According to r²SCAN+U, Mn3WP6O24 [No. 146] has a ratio of bulk modulus to shear modulus of 1.28, a longitudinal sound velocity of 6.38 km s⁻¹, a transverse sound velocity of 3.95 km s⁻¹, a Debye-averaged speed of sound of 4.36 km s⁻¹, a Debye temperature θD of 563 K and an amorphous limit of the lattice thermal conductivity of 1.5 W/mK.